At the r2SCAN level, a defect pair of Sn replacing Hf and interstitial H (Sn_Hf–H_i) in monoclinic HfO2 in P21/c (net spin 1 μB at charge 0 and 0 μB at charge -1, in a metastable form at charge -1) (remark: one charge is never the lowest (negative U); the host also self-traps holes; such barriers missed their lab check, and real ones can be far lower) shows a classical barrier for hole capture at charge state -1 (configuration-coordinate diagram) of 1.29 eV and a nonradiative hole capture barrier in the Marcus approximation, charge state -1 before capture of 1.22 eV.
At the r2SCAN level, substitutional Sb at a Si site of the coincidence interface joining Si-terminated NiSi2(111) to O-terminated alpha-quartz SiO2(0001) (one solute atom per 0.88 nm², matched at 7:4 surface cells, rotated by 19.1°, SiO2 strained by 2.4% and 2.4%) (remark: not checked against measurements; an idealized interface, with no sites tried inside the SiO2; the partner has distorted) shows a minimum segregation energy over all sites, relative to a substitutional site in bulk NiSi2 (negative if bound) of -2.51 eV.
According to PBEsol on r2SCAN+rVV10 geometries, a short-circuited TiN(111)/Hf0.5Zr0.5O2(001)/TiN(111) capacitor with a polar Pca2_1 film and Ti-terminated electrodes (8 cation planes thick, ordered alloy, rock-salt TiN strained to fit the film, abrupt single-domain model, polarization counted from cubic fluorite, with 1/2 O removed and 1/2 F added for each outermost cation at its top interface, polarized away from the top interface) (remark: the same calculation in HSE06 missed its lab check; the film became distorted at an interface) has a Schottky barrier for electrons ΦBn (P away from the contact) of 0.78 eV, a conduction-band offset from the electrode Fermi level (P toward the interface) of 0.33 eV, a hole Schottky barrier height with polarization pointing away from the interface of 3.23 eV and a hole Schottky barrier height with polarization pointing toward the interface of 3.68 eV.
At the r2SCAN+rVV10 level, the band of the rock of CH2 bonded to C and N (mixed with the rock of CH3 bonded to C; 2 modes per cell) at the reacting site after the step O-H* + SiMe3(NEt2) → O-SiMe2(NEt2)* + CH4 on α-cristobalite SiO2(101) with 4.9 single silanols per nm² (1.6 nm² cell) (remark: the product may have lower forms) shows a relative contribution of the named vibration to the band of 43 %.
According to DD-r2SCAN, a defect pair of C replacing N and a N-site vacancy (CN–VN) in beta-Si3N4 (on the N site with 3 Si neighbours at a mean 1.73 Å and the N site with 3 Si neighbours at a mean 1.74 Å, net spin 1 μB at charge -1 and 0 μB at charge -2, in a metastable form at charge -2) (remark: the pair isn't bound at some charges; such barriers missed their lab check, and real ones can be far lower) has a classical thermal barrier for electron capture from the 1D configuration-coordinate model, starting charge state -1 of 0.65 eV, a Marcus barrier for conduction-band electron capture by the -1 charge state of 0.30 eV and a nonradiative hole capture barrier in the Marcus approximation, charge state -2 before capture of 2.42 eV.
At the dielectric-dependent range-separated hybrid r2SCAN level, Pd adatom on freestanding monolayer 1T-PtS2 (remark: such values missed their lab check) shows an E(0/+1) - E_VBM of 0.92 eV, an E_CBM - E(0/+1) of 2.24 eV, a (+1/0) charge transition level relative to the vacuum level of -6.34 eV, an E(-1/0) - E_VBM of 2.75 eV, an E_CBM - E(-1/0) of 0.41 eV and a (0/-1) charge transition level relative to the vacuum level of -4.51 eV.
According to HSE06 on r2SCAN geometries, an O atom (bonded to 3 In; 3.21 Å from the defect) at interstitial H (charge -1; as H on metal; nearest metals Zn at 1.8 Å, In at 1.9 Å, In at 2.9 Å, In at 3.3 Å and In at 3.4 Å) in amorphous oxide with a metal composition of In:Ga:Zn = 10:1:1 (remark: such values missed their lab check; a learned potential made the glass; the structure isn't a minimum in HSE06; usually not the lowest form at this charge) has an oxygen-17 quadrupolar coupling C_Q of 5.97 MHz.
According to ωB97X-D3(BJ), the reaction of ScBr3 with SiHCl3 to form Sc(SiCl3)Br2 and HBr in the gas phase has a H-Br bond length in the second product (bond formed by the reaction) of 1.42 Å and a Mayer's bond order for the new hydrogen-bromine bond in the second-listed product of 0.99.
At the r2SCAN with a full core hole level, an O atom (neighbours Zn at 1.96 Å (which has 4 O), In at 2.10 Å (6 O), Zn at 2.14 Å (4 O), In at 2.20 Å (5 O)) in amorphous InGaZnO4 quenched at 3 K/ps (defect-free, quenched sample 6, 1 eV broadening, energy scale calibrated to ZnO's measured peak) (remark: not checked against measurements; a learned potential made the glass) shows a X-ray absorption cross-section σ at O K-edge peak 1 of 3 of 0.93 Mb, a X-ray absorption cross-section σ at the 2nd of 3 O K-edge peaks of 0.98 Mb and a peak absorption cross section σ_peak at the oxygen K edge (3rd peak out of 3) of 0.33 Mb.
According to HSE06-D3(BJ)//r2SCAN+rVV10, the etch step (*Ge)(*GeF)2GeF + MeOH(g) → (*Ge)(*GeF)2Ge(OCH3) + HF(g) (MeOH replacing F) on Ge(110) with every top Ge atom bearing a single F (1.36 nm² cell) (remark: not checked against measurements) has an adsorption energy of the unreacted molecule (negative = exothermic) of -0.64 eV, a ΔE_rxn (separated reactants → separated products) of -0.09 eV, an energy of reaction from the isolated reactants to the adsorbed products, without desorption of -0.36 eV and an E_des of the gaseous product of 0.27 eV.
According to r2SCAN, Ge on Al's site next to interstitial N in wurtzite AlN in P63mc (charge 0, Cs symmetry) has a N-N bond distance at the defect site of 1.476 Å and a total spin magnetic moment of 0 μ_B.
At the r2SCAN on HSE06 geometries level, Cd replacing Si (CdSi) in 4H-SiC (4H polytype, charge -1, spin 1/2, on the hexagonal site of Si, about C1 symmetry, nucleus: Si with 4 C at 1.84 to 1.89 Å, 1.84 Å from the atom with the most spin, mean of 2 alike) shows a local spin population from Voronoi analysis of 0.001 electrons.
At the r2SCAN on HSE06 geometries level, Mg on B's site next to Si on B's site in BN in F-43m (charge +1, spin 1/2, about Cs symmetry) shows a spin population summed over all B atoms of -0.02 electrons, a spin population summed over all Mg atoms of 0.02 electrons, a spin population summed over all N atoms of 0.99 electrons and a spin population summed over all Si atoms of 0.00 electrons.
At the r2SCAN level, decohesion at a (100) layer of interstitial hydrogen atoms in cubic Ir in Fm-3m (13.54 H per nm² or 1 per primitive cell of the plane, neutral cell, cut between atomic planes 1.92 Å apart) shows a traction at a rigid opening displacement of 0.25 Å of 18.5 GPa, a traction at a rigid opening displacement of 0.45 Å of 21.6 GPa, a traction at a rigid opening displacement of 0.65 Å of 19.1 GPa, a traction at a rigid opening displacement of 0.9 Å of 14.0 GPa, a traction at a rigid opening displacement of 1.4 Å of 6.03 GPa and a traction at a rigid opening displacement of 2.2 Å of 2.03 GPa.
According to LAK on r2SCAN geometries, an O atom (bonded to 3 In and 1 Zn; 3.45 Å from the defect) at an O vacancy (charge 0; the missing O was bonded to 2 In and 1 Zn; nearest metals In at 1.8 Å, Zn at 2.0 Å, In at 2.1 Å, In at 3.5 Å and Ga at 3.5 Å) in amorphous oxide with a metal composition of In:Ga:Zn = 4:2:3 (remark: such values missed their lab check; a learned potential made the glass) has an oxygen-17 quadrupolar coupling C_Q of 1.60 MHz.
According to r2SCAN on HSE06 geometries, a defect pair of Zr replacing La and an O-site vacancy (ZrLa–VO) in A-La2O3 (charge +2, spin 1/2, on the O site with 4 La at a mean 2.39 Å, about C3v symmetry, nucleus: O with 6 La at 2.63 to 2.80 Å, 2.63 Å from the atom with the most spin, mean of 3 alike) has an oxygen-17 quadrupole coupling constant (QCC) of 0.45 MHz and a local spin population from Voronoi analysis of 0.034 electrons.